With PBE, we obtain for AsMnTi in P-62m a largest atomic moment of 1.72 μB, a magnetisation of 0.09 T, a size of the spin polarisation at Fermi level of 22 % and a lead of parallel spins over the best other order of -65 meV per magnetic atom.
With r²SCAN+U, we obtain for F7LiNiV in C2 a largest atomic moment of 1.75 μB, a magnetisation of 0.00 T and a lead of parallel spins over the best other order of -4.8 meV per magnetic atom.
Calculations on Mn3Se5Tl4 in Cm with r²SCAN+rVV10 yield a largest atomic moment of 4.16 μB, a magnetisation of 0.00 T and a lead of parallel spins over the best other order of -210.5 meV per magnetic atom.
With r2SCAN, we obtain for Al4MgNiS8 in R3m a largest atomic moment of 1.41 μB, a magnetisation of 0.00 T and a lead of parallel spins over the best other order of -33 meV per magnetic atom.
Calculations on Cs2KO6Os in P1 with r2SCAN (remark: the magnetic order is undecided) yield a largest atomic moment of 0.79 μB, a magnetisation of 0.05 T and a lead of parallel spins over the best other order of 0.0 meV per magnetic atom.
Calculations on Cu10Gd2P7 in P-3m1 with r2SCAN (remark: the magnetic order is undecided) yield a largest atomic moment of 7.01 μB, a magnetisation of 0.00 T, a size of the spin polarisation at Fermi level of 0.0 % and a lead of parallel spins over the best other order of -3 meV per magnetic atom.
Calculations on AsCaCrO5 in C2/c with r²SCAN+U yield a largest atomic moment of 2.29 μB, a magnetisation of 0.00 T and a lead of parallel spins over the best other order of -30 meV per magnetic atom.
With r2SCAN, we obtain for PdV4S8 in I-4m2 a largest atomic moment of 1.36 μB, a magnetisation of 0.31 T, a size of the spin polarisation at Fermi level of 12 % and a lead of parallel spins over the best other order of 6 meV per magnetic atom.
Calculations on CsFeO4Tl4 in I-4 with PBE yield a largest atomic moment of 3.41 μB, a magnetisation of 0.00 T and a lead of parallel spins over the best other order of -3 meV per magnetic atom.
With r²SCAN+U, we obtain for BaNi2O5Rb2 in Cmcm a largest atomic moment of 1.74 μB, a magnetisation of 0.00 T and a lead of parallel spins over the best other order of -218.1 meV per magnetic atom.
With r2SCAN, we obtain for LiMnNb2O6 in R3 a largest atomic moment of 4.04 μB, a magnetisation of 0.42 T, a size of the spin polarisation at Fermi level of 94 % and a lead of parallel spins over the best other order of 20 meV per magnetic atom.
With r2SCAN, we obtain for GeMn2 in P4/nmm a largest atomic moment of 3.78 μB, a magnetisation of 0.00 T, a size of the spin polarisation at Fermi level of 0.0 % and a lead of parallel spins over the best other order of -29 meV per magnetic atom.
With r2SCAN, we obtain for CoCsFeO4 in I-4 a largest atomic moment of 3.20 μB, a magnetisation of 0.00 T and a lead of parallel spins over the best other order of -691 meV per magnetic atom.
Calculations on CePt5Pb in R-3 with r2SCAN yield a largest atomic moment of 0.91 μB, a magnetisation of 0.00 T and a size of the spin polarisation at Fermi level of 0.0 %.
Calculations on F4FeTl in I41/a with PBE yield a largest atomic moment of 3.68 μB, a magnetisation of 0.00 T and a lead of parallel spins over the best other order of -3 meV per magnetic atom.
With r²SCAN+U+rVV10, we obtain for Sr2FeO3F in P4/nmm a largest atomic moment of 3.78 μB, a magnetisation of 0.00 T and a lead of parallel spins over the best other order of -221 meV per magnetic atom.